First-principles data

r2SCAN meta-GGA run on Ru4Ag2CuNi5 (Cm) (remark: doubtful: it includes the strain energy of another functional's geometry) finished: energy relative to the composition-weighted average of Ru2AgCu3 and Ru2AgNi3 in their Amm2 forms = 2.011 meV per atom